DFT results

Calculations on Na on Hf's site in monoclinic HfO2 [P21/c] (net spin 2 μB at charge +1 and 1 μB at charge 0) with DD-r²SCAN (remark: the same atoms are lower as another defect; one vibration describes it poorly; from an extrapolated curve; such values missed their lab check) yield a Huang–Rhys factor S for relaxation in charge state +1 from the geometry of charge state 0 of 48.